DFT results

rhombohedral AlSiTe (R-3m, No. 166), temperature: 300, carriers: electrons, doping: 19
functional: DFT-r2SCAN
ratio of the best axis's peak power factor with electrons at 300 K by AMSET to the worst axis's at that doping: 2.3
peak figure of merit with electrons at 300 K for an assumed lattice: 0.93
electrons' deformation potential: 2.6 eV
electronic permittivity, as AMSET was given it: 8.1

trigonal Si30BC28N (P3, No. 143), temperature: 300, carriers: electrons, doping: 19
functional: DFT-r2SCAN
ratio of the best axis's peak power factor with electrons at 300 K by AMSET to the worst axis's at that doping: 20.2
peak figure of merit with electrons at 300 K for an assumed lattice: 0.65
electrons' deformation potential: 3.1 eV
electronic permittivity, as AMSET was given it: 6.7
static permittivity, as AMSET was given it: 10.1
polar phonon's effective energy: 117 meV